| compound | symmetry | system | experiment | method | remark | E_vac − E_CBM [eV] |
|---|---|---|---|---|---|---|
| gray tin (tin) | - | (111) slab, 7.5 Å thick hydrogen-passivated film | - | DFT (PBE) | - | 4.11 |
| Al2O3 | - | (100) film, about 12 Å thick | - | HSE06@PBE | - | 2.24 |
| yttrium oxide (Y2O3) | P-421c | (001) slab, 8.8 Å thick film | Y2O3 (Ia-3): electron affinity 1.84 eV | optB88-vdW | - | 1.44 |
| SnPtSSe3 | Pm | two-dimensional structure, 4-layer slab | - | PBE+D3(BJ) | doubtful | 4.52 |
| ordered In0.5Ga0.5As(11-20) slab | P3m1 | 6.2 Å thick film | - | HSE06 hybrid DFT | - | 4.14 |
| germanium diselenide (GeSe2) | - | two-dimensional structure | - | r2SCAN meta-GGA | - | 4.31 |
| ZrSnS4 (zirconium tin sulfide) | P2/m | two-dimensional structure, 1 ML | - | DFT-LDA | - | 6.57 |
| ordered Mg0.5Hg0.5Br2 | - | two-dimensional structure | - | PBEsol+D3(BJ) | - | 4.43 |
| germanium monohydride (GeH) | - | two-dimensional structure | - | rSCAN | - | 3.59 |
| In2BAlN4(100) slab | I-4 | 11.4 Å thick film | - | revPBE+D3(BJ) | - | 4.52 |
| YSc2In2N5 (yttrium scandium indium nitride) | I4mm | (110) slab, 7.0 Å thick film | - | revTPSS | - | 3.37 |
| tungsten diselenide (WSe2) | - | two-dimensional structure | - | HSE06 hybrid DFT | - | 3.52 |
| orthorhombic tridymite (silica) | C2221 | (110) slab, 13.1 Å thick film | SiO2 (amorphous): electron affinity 0.9 eV (298 K) | r2SCAN meta-GGA | - | 4.41 |
| calcium fluoride (CaF2) | - | slab model of the (111) surface, ca. 9 Å thick, outermost fluorine exchanged for bromine | - | MS2 | - | 3.12 |
| rutile SnO2 | P42/mnm | (100) surface, 9.5 Å film | SnO2 (P42/mnm): electron affinity 4.8 eV | DFT-LDA | - | 6.78 |
| Ge4Si3C(11-20) slab | P3m1 | 7.6 Å thick film | - | DFT (PBE) | - | 4.45 |